Calculated properties

Crystal, Symmetry, Functional, Electronic DOS in a window of about ±0.2 eV centered on the Fermi energy [states/eV per atom]
SrCuNiP2, I-4m2, rSCAN, 0.299